Simulation summary

1. CaPtGa6 (space group P4/mmm, no. 123): DFT-r2SCAN DOS within ~0.2 eV of E_F 0.285 states/eV per atom
2. YIrAl (space group P-62m, no. 189), in the UIrAl lattice: PBEsol+SOC DOS within ~0.2 eV of E_F 0.725 states/eV per atom
3. PtNi3Al4 (space group Im-3m, no. 229): DFT-HSE06 DOS within ~0.2 eV of E_F 0.273 states/eV per atom, Hill shear modulus 68.14 GPa, Young's modulus (Voigt–Reuss–Hill average) 181.2 GPa, elastic stiffness coefficient c11 217.1 GPa, elastic stiffness coefficient c12 156.8 GPa, elastic stiffness coefficient c44 116.6 GPa
4. TaCrW2C3 (space group R3m, no. 160), at 3 GPa: DFT-PBEsol DOS within ~0.2 eV of E_F 0.539 states/eV per atom
5. NbMo3Co3 (space group P-6m2), -1.5% uniaxial strain along [11-20]: DFT-r2SCAN DOS within ~0.2 eV of E_F 0.894 states/eV per atom, strain energy per atom 3.240 meV per atom, uniaxial tensile stress (negative in compression) -5.544 GPa
6. ordered W0.5Mo0.5 (space group Cmm2, no. 35), +3% isotropic strain within the (001) plane: LDA (VWN) DOS within ~0.2 eV of E_F 0.589 states/eV per atom
7. ScRh4In3 (space group R-3m, no. 166), shear strain of +6.75% between the [1-100] and [0001] directions: r2SCAN+SOC (remark: doubtful: the average over energy may be far from the value at the Fermi level itself, and can even change the other way) DOS within ~0.2 eV of E_F 0.465 states/eV per atom
8. HfWS2Se2 (space group P-3m1, no. 164): DFT (LDA) DOS within ~0.2 eV of E_F 0.258 states/eV per atom
9. CsCl-type indium monotelluride: DFT-r2SCAN DOS within ~0.2 eV of E_F 0.600 states/eV per atom, average v_F 7.318 10⁵ m/s
10. Co2PtCu2 (space group R-3m, no. 166): DFT-r2SCAN DOS within ~0.2 eV of E_F 0.644 states/eV per atom, spin polarization near the Fermi level -56.66 %, maximum atom-resolved spin moment 1.965 μ_B
11. TiCo (space group Pm-3m, no. 221), +2% isotropic strain within the (110) plane: PBEsol+SOC DOS within ~0.2 eV of E_F 1.171 states/eV per atom, maximum atom-resolved spin moment 0.710 μ_B, maximum absolute site-resolved orbital moment m_orb 0.027 μ_B
12. MoPt2 (space group Immm, no. 71), +1% isotropic strain within the (010) plane: DFT-PBEsol DOS within ~0.2 eV of E_F 0.600 states/eV per atom, average v_F 5.355 10⁵ m/s, strain energy per atom 4.030 meV per atom, mean biaxial stress (tension positive) 4.192 GPa
13. D022 vanadium trialuminide (space group I4/mmm, no. 139), +1% isotropic strain within the (110) plane: TPSS DOS within ~0.2 eV of E_F 0.242 states/eV per atom, average v_F 1.981 10⁵ m/s, strain energy per atom 2.850 meV per atom, mean biaxial stress (tension positive) 3.219 GPa
14. Hf3CdC (space group Cmcm, no. 63): DFT-HSE06 DOS within ~0.2 eV of E_F 0.379 states/eV per atom
15. YCd2 (space group Cmcm, no. 63): vdW-DF3-opt2 DOS within ~0.2 eV of E_F 0.577 states/eV per atom
16. PuRh3 (space group Pm-3m), +2.4% biaxial strain in the (111) plane: DFT-r2SCAN DOS within ~0.2 eV of E_F 2.574 states/eV per atom, average v_F 1.542 10⁵ m/s, strain energy per atom 16.10 meV per atom, mean biaxial stress (tension positive) 6.470 GPa
17. Cr3SiP (space group Cmcm, no. 63): DFT-PBEsol DOS within ~0.2 eV of E_F 1.042 states/eV per atom
18. InGeP (space group R3m, no. 160), in the NaGeP lattice: DFT-r2SCAN DOS within ~0.2 eV of E_F 0.318 states/eV per atom, average v_F 8.144 10⁵ m/s
19. Ta5AgIn4 (space group P4/mmm, no. 123): DFT-r2SCAN DOS within ~0.2 eV of E_F 0.532 states/eV per atom
20. TiAl3-type Pd3In (space group I4/mmm): MS-B86bl DOS within ~0.2 eV of E_F 0.457 states/eV per atom, average v_F 5.744 10⁵ m/s
21. Ca2LiAuIn4 (space group Amm2), on the lattice of Sr2LiAuIn4: HSEsol+SOC DOS within ~0.2 eV of E_F 0.292 states/eV per atom
22. HfTiVSe6 (space group Cm, no. 8), -1.5% strain applied along the [010] axis: rev-vdW-DF2 DOS within ~0.2 eV of E_F 0.531 states/eV per atom, spin polarization near the Fermi level 59.59 %, maximum atom-resolved spin moment 1.029 μ_B, strain energy per atom 1.548 meV per atom, uniaxial tensile stress (negative in compression) -1.461 GPa
23. HfTi2S2Se4 (space group P3m1, no. 156): DFT (LDA) DOS within ~0.2 eV of E_F 0.213 states/eV per atom
24. CoAu3 (space group I4/mmm, no. 139): DFT-r2SCAN (remark: not the ground state) DOS within ~0.2 eV of E_F 0.347 states/eV per atom, average v_F 6.232 10⁵ m/s, spin polarization near the Fermi level -23.55 %, maximum atom-resolved spin moment 2.231 μ_B, orbital moment m_orb of the most strongly magnetic element 0.096 μ_B